[PBE0] Ga₂Al₃BN₆ (Cm, no. 8): calculated bandgap = 5.3 eV
[AM05] Ca₃BeF₈ (Cmmm, no. 65): calculated bandgap = 5.9 eV
[optB86b-vdW] ScCu₂PS₂ (I4/mmm, no. 139), -3% axial strain along [100] at fixed cross-section: calculated bandgap = 0.0 eV
[LDA] B₄NAsSb₂ (R3m, no. 160): calculated bandgap = 0.0 eV